First-principles data

We ran PET-OMat-S (machine-learned potential) on GaAl4P2As3 [R3m] (remark: without LO-TO splitting) and found that its highest-frequency Γ mode without LO–TO splitting is 433 cm-1.

We ran PBEsol on Ge5C [P3m1] and found that its density of states N(E) averaged over approximately EF ± 0.2 eV is 0.102 states/eV per atom.

When the yttrium indium nitride Y3InN [Pm-3m] is calculated with HSE06, the frequency of the lowest Γ-point optical mode (negative values denote imaginary frequencies) is 114.9 cm-1.

When Ta2NbCN2 [Ama2] is calculated with PBEsol, the E_f is -0.99 eV atom⁻¹.

We ran r2SCAN on Ga6NP4As [P3m1] and found that its frequency of the lowest Γ-point optical mode (negative values denote imaginary frequencies) is 48.86 cm-1.

We ran PBEsol on intermetallic MoAl4 [I4/m] and found that its density of states N(E) averaged over approximately EF ± 0.2 eV is 0.519 states/eV per atom, its direction-averaged Drude plasma frequency is 2.705 eV, its basal-plane Drude plasma energy ħω_p is 2.756 eV, its intraband plasma energy for polarisation parallel to the c axis is 2.598 eV, its direction-averaged resistivity scaling figure of merit (ρ0λ) is 20.84 10⁻¹⁶ Ω m² and its in-plane ρλ product is 19.74 10⁻¹⁶ Ω m².

We ran r2SCAN on HfMo3Zr2C2N4 [Amm2] and found that its density of states N(E) averaged over approximately EF ± 0.4 eV is 0.481 states/eV per atom and its highest Γ-point phonon frequency of the simulation cell is 704.1 cm-1.

We ran r2SCAN on the indium gallium nitride InGa2N3 [Imm2] (ε_biax = +1% in the (100) plane) and found that its calculated minimum vertical band gap is 0.914 eV.

We ran MACE-MPA-0 (machine-learned potential) on Pb5SnS5Te [P3m1] and found that its frequency of the lowest Γ-point optical mode (negative values denote imaginary frequencies) is 16.58 cm-1.

We ran PBEsol on the barium copper silicide BaCu2Si [R-3m] and found that its stiffness matrix element C13 is 23.98 GPa, its stiffness matrix element C33 is 103.2 GPa, its stiffness matrix element C44 is 13.71 GPa, its direction-averaged Drude plasma frequency is 4.698 eV, its basal-plane Drude plasma energy ħω_p is 5.336 eV and its intraband plasma energy for polarisation parallel to the c axis is 3.046 eV.

We ran PET-MAD-S 1.6+D3(BJ) (machine-learned potential) on ScGe2TaO6 [Amm2] and found that its bulk modulus B0 is 109 GPa.

We ran HSE06 on CaMgLaWO6 [Cm] and found that its mean atomic volume is 13.4 A^3/atom.

We ran r2SCAN on TaNb3Co4Si4 [P-43m] and found that its ε(0) is 30.7.

When the manganese cobalt iron nitride MnCo2FeN [P4/mmm] is calculated with HSE06, the density of states N(E) averaged over approximately EF ± 0.2 eV is 0.063 states/eV per atom, the spin polarization near the Fermi level is 64.40 % and the highest spin moment of any atom is 3.682 Bohr magnetons.

We ran HSE06 on Y2GaCu3O6 [C2/m] and found that its calculated energy gap is 3.37 eV.

When intermetallic Rh3AgGa2 [P2/m] is calculated with r2SCAN+SOC, the density of states N(E) averaged over approximately EF ± 0.2 eV is 0.517 states/eV per atom.